First-principles data

antimonselite (Sb2Se3) was studied in r2SCAN+rVV10, where its G equals 14 GPa and its Young's modulus equals 36 GPa.
Within r2SCAN+rVV10, HfTeS [P3m1] is found to have a G of 22 GPa and a Young's modulus of 54 GPa.